r²SCAN run on Ti3Ir/AlGaSb2 (001) interface finished: interfacial energy per unit area (γ_int) = 0.60 J/m2
r²SCAN run on YIn3/β-Ga2O3 (001) interface finished: interfacial energy per unit area (γ_int) = -2.15 J/m2
r²SCAN run on ScSi/Si (110) interface, with Pt segregation finished: interfacial energy per unit area (γ_int) = 0.28 J/m2
r²SCAN run on Nb5Si3/AlN (000-1) interface finished: interfacial energy per unit area (γ_int) = 2.73 J/m2